Calculated properties

monoclinic HfO2, substitutional Sc on the Hf site next to Cu in an interstitial position, net charge 0 e | r²SCAN (remark: such values missed their lab check) | oxygen 1s initial-state chemical shift in binding energy, referenced to the perfect lattice and averaged over the 2 atoms in the lower-valued of 2 distinct sets lying 1.8 Å from the centre of the defect: -0.03 eV | initial-state chemical shift of the oxygen 1s binding energy, referenced to the perfect lattice, for the atom with the higher value of 2 distinct kinds lying 1.8 Å from the centre of the defect: 0.23 eV | O 1s EB(defective) − EB(pristine) in the initial-state picture for an atom 2.3 Å from the defect centre: -0.28 eV | oxygen 1s initial-state chemical shift in binding energy, referenced to the perfect lattice and averaged over the 2 atoms in the lower-valued of 2 distinct sets lying 2.9 Å from the centre of the defect: -0.07 eV | initial-state chemical shift of the oxygen 1s binding energy, referenced to the perfect lattice, for the atom with the higher value of 2 distinct kinds lying 2.9 Å from the centre of the defect: 0.53 eV | O 1s EB(defective) − EB(pristine) in the initial-state picture for an atom 3.0 Å from the defect centre: 0.53 eV
ZrHfO4 in Pc, No. 7, substitutional Al on the Hf site next to substitutional Y on the Zr site, defect with net charge -2 in the polar orthorhombic polymorph, (001) planes occupied alternately by hafnium and zirconium | r²SCAN (remark: such values missed their lab check) | O 1s EB(defective) − EB(pristine), initial state only, single atom, 3rd highest value of 3 kinds of site at 3.1 Å from the defect centre: -0.79 eV | oxygen 1s initial-state chemical shift in binding energy, referenced to the perfect lattice, for the atom with the 2nd highest value among 3 distinct kinds lying 3.1 Å from the centre of the defect: -0.52 eV | oxygen 1s initial-state core-level shift (CLS) in binding energy with respect to the pristine crystal, for the one atom with the highest value among 3 inequivalent types 3.1 Å from the center of the defect: -0.37 eV | O 1s EB(defective) − EB(pristine) in the initial-state picture for an atom 3.4 Å from the defect centre: -0.48 eV | O 1s EB(defective) − EB(pristine) in the initial-state picture for an atom 3.8 Å from the defect centre: -0.34 eV | O 1s EB(defective) − EB(pristine) in the initial-state picture for an atom 3.9 Å from the defect centre: -0.42 eV
beta-Ga2O3 in C2/m, No. 12, substitutional Ge on the Ga site next to substitutional Zn on the Ga site, net charge 0, at the Ga lattice position having 4 O atoms 1.84 to 1.87 Å away | r²SCAN (remark: such values missed their lab check) | O 1s EB(defective) − EB(pristine) in the initial-state picture for an atom 3.2 Å from the defect centre: 0.72 eV | O 1s EB(defective) − EB(pristine) in the initial-state picture for an atom 3.3 Å from the defect centre: -0.71 eV | O 1s EB(defective) − EB(pristine) in the initial-state picture for an atom 3.7 Å from the defect centre: 0.05 eV | O 1s EB(defective) − EB(pristine) in the initial-state picture for an atom 4.2 Å from the defect centre: -0.07 eV
HfSiO4 in I41/amd, No. 141, substitutional P on the Si site next to a Hf-site vacancy, net charge -1 e | r²SCAN (remark: such values missed their lab check) | O 1s EB(defective) − EB(pristine) in the initial-state picture for an atom 0.6 Å from the defect centre: -0.48 eV | O 1s EB(defective) − EB(pristine) in the initial-state picture for an atom 2.6 Å from the defect centre: -1.31 eV | O 1s core-electron binding energy shift ΔCEBE referenced to defect-free bulk (initial-state model, mean of 2 atoms at a distance of 2.7 Å from the defect centre): 0.56 eV | O 1s EB(defective) − EB(pristine) in the initial-state picture for an atom 2.8 Å from the defect centre: 2.25 eV | O 1s EB(defective) − EB(pristine), initial state only, single atom, 3rd highest value of 3 kinds of site at 2.9 Å from the defect centre: -1.53 eV | oxygen 1s initial-state chemical shift in binding energy, referenced to the perfect lattice, for the atom with the 2nd highest value among 3 distinct kinds lying 2.9 Å from the centre of the defect: -1.32 eV
α-Al2O3, substitutional C on the Al site next to substitutional Y on the Al site, net charge +1 e | r²SCAN (remark: such values missed their lab check) | initial-state O 1s core-level binding-energy shift relative to the perfect crystal (single atom 2.9 Å from the defect center, lower value of the 2 inequivalent sites at that distance): -0.07 eV | initial-state chemical shift of the oxygen 1s binding energy, referenced to the perfect lattice, for the atom with the higher value of 2 distinct kinds lying 2.9 Å from the centre of the defect: 0.25 eV | O 1s EB(defective) − EB(pristine) in the initial-state picture for an atom 3.1 Å from the defect centre: 0.52 eV | O 1s EB(defective) − EB(pristine) in the initial-state picture for an atom 3.2 Å from the defect centre: -1.04 eV | O 1s EB(defective) − EB(pristine) in the initial-state picture for an atom 3.5 Å from the defect centre: 0.01 eV | O 1s EB(defective) − EB(pristine) in the initial-state picture for an atom 3.6 Å from the defect centre: 0.55 eV
bixbyite Y2O3, substitutional Hf on the Y site next to substitutional Hf on the Y site, net charge 0, at the Y lattice position having 6 O atoms 2.25 to 2.33 Å away | r²SCAN (remark: such values missed their lab check) | O 1s EB(defective) − EB(pristine) in the initial-state picture for an atom 1.3 Å from the defect centre: -0.04 eV | O 1s core-electron binding energy shift ΔCEBE referenced to defect-free bulk (initial-state model, mean of 2 atoms at a distance of 2.6 Å from the defect centre): 0.26 eV | O 1s EB(defective) − EB(pristine) in the initial-state picture for an atom 2.7 Å from the defect centre: 0.32 eV | initial-state O 1s core-level binding-energy shift relative to the perfect crystal (single atom 2.8 Å from the defect center, lower value of the 2 inequivalent sites at that distance): 0.09 eV | initial-state chemical shift of the oxygen 1s binding energy, referenced to the perfect lattice, for the atom with the higher value of 2 distinct kinds lying 2.8 Å from the centre of the defect: 0.37 eV | O 1s core-electron binding energy shift ΔCEBE referenced to defect-free bulk (initial-state model, mean of 2 atoms at a distance of 3.1 Å from the defect centre): 0.30 eV
rutile GeO2 in P42/mnm, Si on Ge's site next to Si on Ge's site, charge 0 | r²SCAN (remark: such values missed their lab check) | O 1s EB(defective) − EB(pristine) in the initial-state picture for an atom 0.7 Å from the defect centre: -0.18 eV | oxygen 1s initial-state chemical shift in binding energy, referenced to the perfect lattice and averaged over the 2 atoms in the lower-valued of 2 distinct sets lying 2.1 Å from the centre of the defect: -0.09 eV | initial-state chemical shift of the oxygen 1s binding energy, referenced to the perfect lattice, for the atom with the higher value of 2 distinct kinds lying 2.1 Å from the centre of the defect: -0.03 eV | O 1s core-electron binding energy shift ΔCEBE referenced to defect-free bulk (initial-state model, mean of 2 atoms at a distance of 2.5 Å from the defect centre): -0.10 eV | Ge 2p core-electron binding energy shift ΔCEBE referenced to defect-free bulk (initial-state model, mean of 2 atoms at a distance of 2.6 Å from the defect centre): 0.05 eV | O 1s core-electron binding energy shift ΔCEBE referenced to defect-free bulk (initial-state model, mean of 3 atoms at a distance of 2.8 Å from the defect centre): -0.06 eV
hexagonal La2O3 in P-3m1, interstitial O next to interstitial O, charge -2, on the O site with 6 La at 2.73 Å | r²SCAN (remark: such values missed their lab check) | O 1s EB(defective) − EB(pristine) in the initial-state picture for an atom 1.6 Å from the defect centre: -0.27 eV | initial-state O 1s core-level binding-energy shift relative to the perfect crystal (single atom 2.4 Å from the defect center, lower value of the 2 inequivalent sites at that distance): -1.19 eV | initial-state chemical shift of the oxygen 1s binding energy, referenced to the perfect lattice, for the atom with the higher value of 2 distinct kinds lying 2.4 Å from the centre of the defect: 2.12 eV | O 1s EB(defective) − EB(pristine) in the initial-state picture for an atom 2.9 Å from the defect centre: -0.31 eV | O 1s EB(defective) − EB(pristine) in the initial-state picture for an atom 3.0 Å from the defect centre: -0.21 eV | O 1s EB(defective) − EB(pristine) in the initial-state picture for an atom 3.1 Å from the defect centre: 2.24 eV